Task: estimate the DFT (PBEsol) result for ZnGeN2 in R3m (+2% uniaxial strain along [0001]) (remark: doubtful).
Answer: minimum distance from N to its nearest neighbors 1.787 Å

Task: estimate the MACE-MPA-0 (machine-learned potential) result for BaCaGe$_{2}$O$_{6}$ in #123.
Answer: cell volume per atom 12 Å³/atom

Task: estimate the RPBE result for PbCaFeBiO$_{6}$ in #216 (remark: doubtful).
Answer: density of states within about 0.2 eV of the Fermi energy 0.108 states/eV per atom and spin polarization P close to the Fermi level -53.44 %

Q: What does CHGNet 0.3.0 (machine-learned potential) give for ordered In$_{0.75}$Ga$_{0.25}$N in #6 (sheared by +1.2% between the [010] and [100] axes)?
A: The energy difference ΔE with respect to the unstrained lattice is 0.206 meV per atom and the τ is 0.355 GPa.